r²SCAN gives a nanosheet of hexagonal InS in P63/mmc, hexagonal (3 layers) an ionization potential of 6.2 eV.